Ce2Na3PrS6 (space group C2/m) / r2SCAN shifted to the HSE06 gap (remark: 4f levels left out) / threshold energy for direct absorption of 1 per micrometer: 2.90 eV / calculated absorption onset energy minus bandgap: 0.06 eV / threshold energy for direct absorption of 10 per micrometer: 5.31 eV / α_direct at λ = 589 nm: 0.00 per μm / theoretical maximum power conversion efficiency of a 0.5 μm thick solar cell from direct absorption: 5.0 %